{"compound": "Ba₂ZnO₂Cl₂", "space_group": "C2/m, no. 12", "system": "neutral zinc monovacancy, 28-atom cell, from the pure elements", "method": "MACE-MPA-0 (machine-learned potential)", "energy of formation [eV]": 3.36}
{"compound": "NbWMoCo5", "space_group": "Amm2", "system": "neutral W vacancy, 32-atom cell, from the pure elements", "method": "DFT-PBEsol", "energy of formation [eV]": 3.15}
{"compound": "Gd₃AlO₆", "space_group": "Cmc2₁, no. 36", "system": "neutral copper interstitial, 40-atom cell, from the pure elements", "method": "DFT-HSE06", "remark": "doubtful: it includes the strain energy of another functional's geometry", "energy of formation [eV]": 4.95}
{"compound": "CsBiNb₂O₇", "space_group": "Pmc2₁, no. 26", "system": "neutral niobium monovacancy, 44-atom cell, from the pure elements", "method": "DFT-r2SCAN", "energy of formation [eV]": 13.02}
{"compound": "layered perovskite K₂SrTa₂O₇", "system": "neutral oxygen monovacancy (site 3 of 3), 24-atom cell, from the pure elements", "method": "MACE-MPA-0 (machine-learned potential)", "energy of formation [eV]": 6.13}
{"compound": "InAl3As2Sb2", "space_group": "R3m", "system": "neutral Sb-on-In antisite, 32-atom cell, from the pure elements", "method": "DFT-HSE06", "remark": "doubtful: it includes the strain energy of another functional's geometry", "energy of formation [eV]": 2.27}
{"compound": "Hf₂NbPd₉", "space_group": "P4/mmm, no. 123", "system": "neutral niobium on the palladium site (site 2 of 4), 24-atom cell, from the pure elements", "method": "TM", "remark": "doubtful: it includes the strain energy of another functional's geometry", "energy of formation [eV]": 1.91}
{"compound": "GaB₄P₄Sb", "space_group": "I-4, no. 82", "system": "neutral gallium on the antimony site, 40-atom cell, from the pure elements", "method": "r2SCAN+D3(BJ)", "energy of formation [eV]": 1.67}
{"compound": "MgIr₂", "space_group": "P6₃/mmc, no. 194", "system": "neutral iridium monovacancy (6-fold site), 36-atom cell, Ir-rich", "method": "DFT-r2SCAN", "energy of formation [eV]": 2.50}
{"compound": "Cs₂KIrH₆", "space_group": "Fm-3m, no. 225", "system": "neutral potassium on the cesium site, 40-atom cell, from the pure elements", "method": "MACE-MPA-0 (machine-learned potential)", "energy of formation [eV]": 0.02}
{"compound": "Mg₂Cd₄S₃Se₃", "space_group": "P3m1, no. 156", "system": "neutral sulfur monovacancy (next to 3 Cd and 1 Mg), 36-atom cell, from the pure elements", "method": "r2SCAN+D4", "energy of formation [eV]": 3.68}
{"compound": "Ti₄CoPt₃Si₄", "space_group": "Pm, no. 6", "system": "neutral titanium monovacancy (next to 1 Co, 5 Pt, 5 Si and 4 Ti), 24-atom cell, from the pure elements", "method": "BEEF-vdW", "remark": "doubtful: it includes the strain energy of another functional's geometry", "energy of formation [eV]": 3.24}